Computed values

Calculations on a (111) film of Na2S (about 11 Å thick, with Ag for the outermost Na) with DFT (PBEsol) yield an E_vac − E_VBM of 5.40 eV.